First-principles data

compound, space group, system, method, remark, result
PbSi5Ge6, P3m1, at 1 GPa, HISS+SOC, -, DOS within ~0.4 eV of E_F 0.106 states/eV per atom
tetragonal Sr3Sc2O7, "I4/mmm, No. 139", biaxially strained by +1.5% in the (001) plane, r2SCAN, -, DOS within ~0.4 eV of E_F 0.925 states/eV per atom; strain energy E_s 4.522 meV per atom; average of the two in-plane principal stresses (tension taken as positive) 3.384 GPa
orthorhombic InRuO3, "Pnma, No. 62", lattice parameters set to YRuO3 values, r2SCAN, -, DOS within ~0.4 eV of E_F 0.280 states/eV per atom; spin polarization P close to the Fermi level -76.73 %; highest spin moment of any atom 0.810 Bohr magnetons
trigonal Pt5SSe8Te, "P3m1, No. 156", biaxially strained by -1% in the (0001) plane, r2SCAN-L, doubtful, DOS within ~0.4 eV of E_F 0.256 states/eV per atom
tetragonal Ni12AlSi3, "P4/mmm, No. 123", uniaxially strained by +3% along [001], r2SCAN, -, "DOS within ~0.4 eV of E_F 0.745 states/eV per atom; strain energy E_s 6.031 meV per atom; uniaxial stress (+ tensile, − compressive) 6.430 GPa"
InSnCu2, P-3m1, P-3m1 order with 25% unlike pairs, BEEF-vdW, -, DOS within ~0.4 eV of E_F 0.362 states/eV per atom
triclinic W2CoRh, "P1, No. 1", ordered P1 structure with 67% unlike-atom pairs, HSE06, -, DOS within ~0.4 eV of E_F 0.618 states/eV per atom
trigonal TaMo3S7Te, "P3m1, No. 156", -, LDA, -, DOS within ~0.4 eV of E_F 0.231 states/eV per atom
cubic ordered W0.0625Mo0.9375, "Pm-3m, No. 221", -, WC, -, DOS within ~0.4 eV of E_F 0.655 states/eV per atom
tetragonal PuPt3, "P4/mmm, No. 123", -, HSE06, not the ground state, DOS within ~0.4 eV of E_F 0.598 states/eV per atom; highest spin moment of any atom 4.198 Bohr magnetons
MnP2, P6/mmm, -, r2SCAN, not the ground state, DOS within ~0.4 eV of E_F 0.616 states/eV per atom; highest spin moment of any atom 3.817 Bohr magnetons
TaW3S7Te, P3m1, -, HSE06+D3(BJ), -, DOS within ~0.4 eV of E_F 0.157 states/eV per atom